interstitial S at the asymmetric 70° grain boundary (10 -6 -4 1)/(8 -6 -2 -9) in hcp Ru, site ranked 1 of 76 from the most stable by a learned potential, 0.99 solute atoms per nm²; r2SCAN + Landauer transport (remark: this method missed its lab check on pure metals' clean boundaries); change in specific resistance relative to the clean grain boundary: 0.032 fΩ m²; RA: 0.792 fΩ m²; ⟨R⟩ for electrons impinging from the (10 -6 -4 1) grain: 52.7 %; ⟨R⟩ for electrons impinging from the (8 -6 -2 -9) grain: 58.4 %; Landauer conductance divided by cross-sectional area: 0.7015 ×10¹⁵ S/m²
Cl at the Σ3(112)[1-10] symmetric tilt GB in fcc Cu, substitutional (Cu replaced), solute loading 3.19 atoms per nm²; LAK + Landauer transport (remark: the same calculation in r2SCAN missed its lab check on pure metals' clean boundaries; may not be converged); change in specific resistance relative to the clean grain boundary: 0.655 fΩ m²; RA: 0.764 fΩ m²; mean electron reflection probability: 46.2 %; Landauer conductance divided by cross-sectional area: 0.6049 ×10¹⁵ S/m²
F impurity in a Σ3(110) twist boundary of BCC Mo, at interstitial sites, 4.75 atoms nm⁻² of solute; LAK + Landauer transport (remark: the same calculation in r2SCAN missed its lab check on pure metals' clean boundaries; may not be converged); change in specific resistance relative to the clean grain boundary: 0.603 fΩ m²; RA: 1.39 fΩ m²; mean electron reflection probability: 60.8 %; Landauer conductance divided by cross-sectional area: 0.4359 ×10¹⁵ S/m²
Ni substituting for Al at the Σ3 (111)[1-10] symmetric tilt grain boundary in CsCl-type NiAl, 1.76 solute atoms per nm²; PBEsol + Landauer transport (remark: the same calculation in r2SCAN missed its lab check on pure metals' clean boundaries; may not be converged); change in specific resistance relative to the clean grain boundary: 0.228 fΩ m²; RA: 0.907 fΩ m²; mean electron reflection probability: 49.5 %; Landauer conductance divided by cross-sectional area: 0.5461 ×10¹⁵ S/m²
Cl at the Σ5 (310)[001] symmetric tilt grain boundary of Rh (fcc), substitutional (Rh replaced), solute loading 1.09 atoms per nm²; r2SCAN + Landauer transport (remark: this method missed its lab check on pure metals' clean boundaries; the solute changed the boundary's structure; may not be converged); change in specific resistance relative to the clean grain boundary: -0.013 fΩ m²; RA: 0.511 fΩ m²; mean electron reflection probability: 54.7 %; Landauer conductance divided by cross-sectional area: 1.071 ×10¹⁵ S/m²
S at the Σ3(112)[1-10] symmetric tilt GB in fcc Ir, substitutional (Ir replaced), solute loading 1.38 atoms per nm²; r2SCAN + Landauer transport (remark: this method missed its lab check on pure metals' clean boundaries; may not be converged); change in specific resistance relative to the clean grain boundary: 0.042 fΩ m²; RA: 0.617 fΩ m²; mean electron reflection probability: 55.1 %; Landauer conductance divided by cross-sectional area: 0.8941 ×10¹⁵ S/m²
silicon replacing aluminum at a Σ5 (210)[001] symmetrical tilt boundary in CsCl-structured RuAl, solute coverage 2.51 atoms/nm²; LAK + Landauer transport (remark: the same calculation in r2SCAN missed its lab check on pure metals' clean boundaries; may not be converged); change in specific resistance relative to the clean grain boundary: 0.29 fΩ m²; RA: 2.24 fΩ m²; mean electron reflection probability: 74.9 %; Landauer conductance divided by cross-sectional area: 0.3345 ×10¹⁵ S/m²
Mo replacing Ti at the (011) twin boundary of C54-type TiSi2, 3.53 solute atoms per nm², axes named a < b < c; PBEsol + Landauer transport (remark: the same calculation in r2SCAN missed its lab check on pure metals' clean boundaries; the solute hardly binds there; the solute's site lies off the boundary plane; may not be converged); change in specific resistance relative to the clean grain boundary: 0.622 fΩ m²; RA: 1.41 fΩ m²; mean electron reflection probability: 46.2 %; Landauer conductance divided by cross-sectional area: 0.3287 ×10¹⁵ S/m²
copper on the Al sublattice at the Σ5 (310)[001] symmetric tilt grain boundary in L1₂-ordered Al3Sc, solute coverage 1.89 atoms/nm²; LAK + Landauer transport (remark: the same calculation in r2SCAN missed its lab check on pure metals' clean boundaries; may not be converged); change in specific resistance relative to the clean grain boundary: 0.14 fΩ m²; RA: 1.95 fΩ m²; mean electron reflection probability: 52.9 %; Landauer conductance divided by cross-sectional area: 0.2717 ×10¹⁵ S/m²
nickel-containing Σ = 7 (321)[-111] symmetrical tilt boundary in body-centred cubic W, substitutional (W replaced), solute loading 5.32 atoms per nm²; LAK + Landauer transport (remark: the same calculation in r2SCAN missed its lab check on pure metals' clean boundaries; the solute changed the boundary's structure; may not be converged); change in specific resistance relative to the clean grain boundary: 0.64 fΩ m²; RA: 2.01 fΩ m²; mean electron reflection probability: 59.3 %; Landauer conductance divided by cross-sectional area: 0.2950 ×10¹⁵ S/m²
substitutional Al (Si site) at the (110) twin boundary of NiSi in the MnP structure, solute coverage 2.94 atoms/nm²; r2SCAN + Landauer transport (remark: this method missed its lab check on pure metals' clean boundaries; may not be converged); change in specific resistance relative to the clean grain boundary: 0.1 fΩ m²; RA: 1.27 fΩ m²; mean electron reflection probability: 43.5 %; Landauer conductance divided by cross-sectional area: 0.3420 ×10¹⁵ S/m²
P substituting for Co at the Σ11 (113)[1-10] symmetric tilt grain boundary in fluorite CoSi2, solute coverage 1.07 atoms/nm²; r2SCAN + Landauer transport (remark: this method missed its lab check on pure metals' clean boundaries; may not be converged); change in specific resistance relative to the clean grain boundary: -0.060 fΩ m²; RA: 1.93 fΩ m²; mean electron reflection probability: 60.7 %; Landauer conductance divided by cross-sectional area: 0.3149 ×10¹⁵ S/m²
interstitial F at the (211) twin boundary in θ-CuAl2, solute coverage 1.36 atoms/nm²; LAK + Landauer transport (remark: the same calculation in r2SCAN missed its lab check on pure metals' clean boundaries; may include another fault beside the boundary; may not be converged); change in specific resistance relative to the clean grain boundary: 0.046 fΩ m²; RA: 0.993 fΩ m²; mean electron reflection probability: 48.1 %; Landauer conductance divided by cross-sectional area: 0.4843 ×10¹⁵ S/m²